First-principles data

r2SCAN gives near-interface oxygen vacancy in a-Y2O3/a-SiO2 (5.6 Å into the amorphous SiO2 from interface 1, at a site bonded to 2 Si) (remark: one site in one model; shallow levels aren't counted; includes a wider rearrangement of the stack) a stable charge with the Fermi level at the VBM of amorphous Y2O3 of 2 e and a stable charge with the Fermi level at the CBM of amorphous Y2O3 of 0.00 e.